Computed values

DFT (r2SCAN) run on CuCo3, (11-20)-cut slab, roughly 7 Å in thickness, a {110} face of the cubic parent, outermost copper substituted with platinum finished: density of states within about 0.2 eV of the Fermi level = 0.772 states/eV per atom, spin polarisation near the Fermi level = -55.78 %, largest spin moment on one atom = 2.103 μB
DFT (PBEsol) run on Cr4N in Fdd2, (010) surface, 9.2 Å film finished: density of states within about 0.2 eV of the Fermi level = 1.009 states/eV per atom
DFT (PBEsol) run on RhSr2, (111)-cut slab, thickness: approx. 8 Å finished: density of states within about 0.2 eV of the Fermi level = 1.037 states/eV per atom
vdW-DF3-opt2 run on hexagonal SnNi in P6/mmm, No. 191 finished: density of states within about 0.2 eV of the Fermi level = 0.620 states/eV per atom
SCAN+rVV10 run on PdAuSnBi in P3m1, (11-20) surface, 8.6 Å film finished: density of states within about 0.2 eV of the Fermi level = 0.489 states/eV per atom
HISS run on monoclinic Sn3Pt7 in C2/m, No. 12, (100) facet, 22.8 Å thick layer finished: density of states within about 0.2 eV of the Fermi level = 0.208 states/eV per atom
DFT (r2SCAN) run on trigonal In6Ni3Pd in P3m1, No. 156, (11-20) facet, 4.4 Å thick layer (remark: doubtful) finished: density of states within about 0.2 eV of the Fermi level = 0.547 states/eV per atom
DFT (r2SCAN) run on Pt2NiGe4 in R-3m finished: density of states within about 0.2 eV of the Fermi level = 0.349 states/eV per atom
rMS-RPBEl run on HfTaB4 in P6/mmm, (11-20) surface, 4.7 Å film finished: density of states within about 0.2 eV of the Fermi level = 0.398 states/eV per atom
DFT (PBEsol) run on In3Ga4Ge2 in P-62m, (10-10) surface, 18.8 Å film finished: density of states within about 0.2 eV of the Fermi level = 0.423 states/eV per atom
DFT (PBEsol) run on rhombohedral CuNi in R-3m, No. 166, (10-11) facet, 8.5 Å thick layer finished: density of states within about 0.2 eV of the Fermi level = 1.154 states/eV per atom, spin polarisation near the Fermi level = -62.85 %, largest spin moment on one atom = 0.500 μB
r²SCAN+SOC run on cubic MoNb2Ti in Fm-3m, No. 225, (110) facet, 6.8 Å thick layer finished: density of states within about 0.2 eV of the Fermi level = 1.367 states/eV per atom
hybrid DFT (HSE06) run on orthorhombic Pd2B in Pnnm, No. 58, (110) facet, 10.4 Å thick layer finished: density of states within about 0.2 eV of the Fermi level = 0.218 states/eV per atom
r²SCAN+D3(BJ) run on TaWS4 in Pmmn, sheet, 1 layer finished: density of states within about 0.2 eV of the Fermi level = 0.357 states/eV per atom
DFT (PBEsol) run on cubic RhRuZrHf in F-43m, No. 216 finished: density of states within about 0.2 eV of the Fermi level = 0.743 states/eV per atom, shear modulus (Hill average) = 47.42 GPa, Young's modulus (Hill average) = 131.7 GPa, elastic constant C11 = 235.0 GPa, elastic constant C12 = 176.7 GPa, elastic constant C44 = 65.67 GPa
DFT (r2SCAN) run on Ru2Ni3Cu2 in R3m, (11-20) surface, 3.9 Å film finished: density of states within about 0.2 eV of the Fermi level = 0.942 states/eV per atom, spin polarisation near the Fermi level = -37.97 %, largest spin moment on one atom = 0.879 μB
GAM run on TaMo2CN2 in P-6m2, (11-20) surface, 8.7 Å film finished: density of states within about 0.2 eV of the Fermi level = 0.439 states/eV per atom
LDA (VWN) run on rhombohedral AuPd2Ba in R-3m, No. 166, (11-20) facet, 11.6 Å thick layer finished: density of states within about 0.2 eV of the Fermi level = 0.408 states/eV per atom
SCAN+rVV10 run on tetragonal IrTiSr in P4/nmm, No. 129, (100) facet, 6.4 Å thick layer finished: density of states within about 0.2 eV of the Fermi level = 1.120 states/eV per atom
hybrid DFT (HSE06) run on tetragonal AgAuCa6 in I4/mmm, No. 139, (100) facet, 5.2 Å thick layer finished: density of states within about 0.2 eV of the Fermi level = 0.746 states/eV per atom
HISS run on Nb4Sn3 in I4/mmm, (101) surface, 3.5 Å film finished: density of states within about 0.2 eV of the Fermi level = 0.722 states/eV per atom
DFT (PBEsol) run on Ca5ZnIn4 in P4/mmm finished: density of states within about 0.2 eV of the Fermi level = 0.481 states/eV per atom, shear modulus (Hill average) = 18.65 GPa, Young's modulus (Hill average) = 48.11 GPa, elastic constant C11 = 49.57 GPa, elastic constant C12 = 27.27 GPa, elastic constant C13 = 36.47 GPa
DFT (PBEsol) run on hexagonal CrMo2WN4 in P-6m2, No. 187 finished: density of states within about 0.2 eV of the Fermi level = 0.501 states/eV per atom, shear modulus (Hill average) = 231.3 GPa, Young's modulus (Hill average) = 576.1 GPa, elastic constant C11 = 657.5 GPa, elastic constant C12 = 216.0 GPa, elastic constant C13 = 211.2 GPa
DFT (r2SCAN) run on hexagonal AlAgY in P-6m2, No. 187, (11-20) facet, 11.4 Å thick layer (remark: doubtful: the cells may differ in a second way, such as a distortion that only some of them made, so their differences needn't come from the stated change) finished: density of states within about 0.2 eV of the Fermi level = 0.651 states/eV per atom